Simulation summary

| crystal | space group | method | volume [Å³/atom] |
|---|---|---|---|
| CaPdGa$_2$Pb | I4mm, #107 | PBEsol | 21.6 |